DFT results

When the H2SO4-assisted Si(OH)3-NH2 + H2O reaction (aqueous Si–N cleavage, silicon nitride cluster model) (associative reaction path, 1 M etchant as a preformed complex, 3 added explicit waters) is calculated with ωB97M-V/SMD//B3LYP-D4 (remark: this method missed its lab check), the G_rel of the reactant complex (RC) at 25 °C, with the infinitely separated reactants set to zero is -24.2 kJ mol⁻¹.
When HF-induced splitting of InF2(H2O)-NHIn(OH)2(H2O) (InN model cluster) at its In–N bond with H3O⁺ as co-reactant under aqueous conditions (microsolvated by 3 additional H2O, c(preassociated etchant) = 1 mol/L, entering ligand first adds to the metal center) is calculated with ωB97M-V/SMD//B3LYP-D4 (remark: this method missed its lab check; includes the metal's uptake of water; the metal may hold too few waters; forms with a further bridge, which can be much lower, were left out), the G_rel of the reactant complex (RC) at 25 °C, with the infinitely separated reactants set to zero is -125.8 kJ mol⁻¹, the G(TS1) − G(separated reactants) for In–F formation at 25 °C is -101.7 kJ mol⁻¹, the G_rel of the intermediate after coordination of a new non-water ligand to the metal and before bond cleavage (25 °C, reference: separated reactants) is -142.8 kJ mol⁻¹, the Gibbs energy change from the separated reactants to transition state 2 (In–N bond scission accompanied by 2 hydrogen transfers) at 25 °C is -58.6 kJ mol⁻¹ and the G_rel of the product complex (25 °C, reference: infinitely separated reactants) is -157.3 kJ mol⁻¹.
We ran LC-ωPBE-D3(BJ)/SMD//B3LYP-D4 on the aqueous cleavage of the Ge-H bond of GeH2(GeH3)-H (a cluster model of germanium) by HF2⁻ with NH4⁺ (3 further explicit waters, etchant at 1 mol/L, its parts already together, direct path with no adduct) (remark: this method missed its lab check) and found that its G_rel of the reactant complex (RC) at 25 °C, with the infinitely separated reactants set to zero is 20.5 kJ mol⁻¹, its G(TS) − ΣG(isolated reactants) at 25 °C for Ge–F formation and Ge–H scission with H transfer is 131.0 kJ mol⁻¹ and its G_rel of the product complex (25 °C, reference: infinitely separated reactants) is 22.2 kJ mol⁻¹.
We ran ωB97M-V/SMD//B3LYP-D4 on hydrolytic cleavage of the titanium–oxygen bond of the TiO2 model compound Ti(OH)2F-OTi(OH)3 by H2O in an aqueous medium (+3 explicit H2O, pure H2O, hydrolysis) (remark: this method missed its lab check; includes the metal's uptake of water; the metal may hold too few waters; forms with a further bridge, which can be much lower, were left out) and found that its G_rel of the reactant complex (RC) at 25 °C, with the infinitely separated reactants set to zero is -17.9 kJ mol⁻¹, its Gibbs energy of the activated complex for titanium–oxygen bond rupture minus that of the isolated reactants at 25 °C is 24.1 kJ mol⁻¹ and its G_rel of the product complex (25 °C, reference: infinitely separated reactants) is 13.3 kJ mol⁻¹.